Computed values

compound & system & functional & remark & dissociation energy at 0 K [eV] \\
\hline
gas-phase dissociation IrCp(cod)⁺ → IrCp⁺ + cod & cod: 1,5-cyclooctadiene & ωB97M-V//ωB97X-D3(BJ) & not checked against measurements & 4.85 \\
reaction GeFI⁺(g) → GeI(g) + F⁺(g) & - & ωB97M-V//ωB97X-D3(BJ) & not checked against measurements & 13.43 \\
gas-phase dissociation Ti(MeCp)Br3⁺ → Ti(MeCp)Br2 + Br⁺ & - & ωB97M-V//ωB97X-D3(BJ) & not checked against measurements; far from the other functionals & 5.50 \\
the gas-phase dissociation SiClBrI2⁻ → SiClBrI⁻ + I & - & ωB97M-V//ωB97X-D3(BJ) & not checked against measurements & 1.29 \\
the gas-phase dissociation SnH2(NH2)2⁺ → SnH(NH2)2 + H⁺ & - & ωB97M-V//ωB97X-D3(BJ) & not checked against measurements & 7.98 \\
gas-phase dissociation Ru(EtCp)Me⁻ → Ru(EtCp) + CH3⁻ & - & ωB97M-V//ωB97X-D3(BJ) & not checked against measurements; a ground state's spin is unsure & 3.30 \\
dissociation of AsBr⁻ into As⁻ and Br in the gas phase & - & ωB97M-V//ωB97X-D3(BJ) & not checked against measurements & 3.17 \\
the gas-phase dissociation CFClBr⁻ → CFBr + Cl⁻ & - & ωB97M-V//ωB97X-D3(BJ) & not checked against measurements & 1.18 \\
gas-phase dissociation AlMe2I⁺ → AlMeI⁺ + CH3 & - & ωB97M-V//ωB97X-D3(BJ) & not checked against measurements & 1.19 \\
the gas-phase dissociation SiMe2(OMe)2⁺ → SiMe(OMe)2⁺ + CH3 & - & ωB97M-V//ωB97X-D3(BJ) & not checked against measurements & 0.69 \\
gas-phase dissociation BMe2(iPr)⁺ → BMe2⁺ + iPr & - & ωB97M-V//ωB97X-D3(BJ) & not checked against measurements & 1.09 \\
the gas-phase dissociation Rh(CO)(NH3)⁺ → Rh(NH3) + CO⁺ & - & ωB97M-V//ωB97X-D3(BJ) & not checked against measurements; a ground state's spin is unsure & 9.80 \\
gas-phase dissociation Se(vinyl)Cl⁺ → Se(vinyl)⁺ (rearranged) + Cl & - & ωB97M-V//ωB97X-D3(BJ) & not checked against measurements; a ground state's spin is unsure & 2.53 \\
gas-phase dissociation AlH(OtBu)⁻ → Al(OtBu) + H⁻ & - & ωB97M-V//ωB97X-D3(BJ) & not checked against measurements & 1.73 \\
gas-phase dissociation Mn(MeCp)(CO)⁺ → Mn(CO)⁺ + MeCp & - & ωB97M-V//ωB97X-D3(BJ) & not checked against measurements & 3.85 \\
the gas-phase dissociation ZrCl4(NH3)⁻ → ZrCl3(NH3) + Cl⁻ & - & ωB97M-V//ωB97X-D3(BJ) & not checked against measurements & 2.51 \\
the gas-phase dissociation ZrCl3(OCH2CF3)⁺ (rearranged) → ZrCl3⁺ + OCH2CF3 & - & ωB97M-V//ωB97X-D3(BJ) & not checked against measurements & 2.27 \\
the gas-phase dissociation Ga(O)Me⁻ → GaO⁻ + CH3 & - & ωB97M-V//ωB97X-D3(BJ) & not checked against measurements & 0.88 \\
the gas-phase dissociation Hf(NMe2)3(NEtMe)⁻ → Hf(NMe2)2(NEtMe)⁻ + NMe2 & - & ωB97M-V//ωB97X-D3(BJ) & not checked against measurements; the ion is at best metastable & 3.35 \\
reaction IrO$_2$Br⁺(g) → IrOBr(g) + O⁺(g) & - & ωB97M-V//ωB97X-D3(BJ) & not checked against measurements & 8.22 \\
the gas-phase dissociation TiCl3(StBu)⁻ → TiCl2(StBu) + Cl⁻ & - & ωB97M-V//ωB97X-D3(BJ) & not checked against measurements & 3.02 \\
the gas-phase dissociation GeH2(GeH3)⁺ → GeH(GeH3)⁺ + H & - & ωB97M-V//ωB97X-D3(BJ) & not checked against measurements & 3.22 \\
dissociation of W(CO)(NO)⁺ into W(CO) and NO⁺ in the gas phase & - & ωB97M-V//ωB97X-D3(BJ) & not checked against measurements; a ground state's spin is unsure; spin-contaminated & 5.29 \\
the gas-phase dissociation ReOF3⁻ → ReOF2 + F⁻ & - & ωB97M-V//ωB97X-D3(BJ) & not checked against measurements & 3.72 \\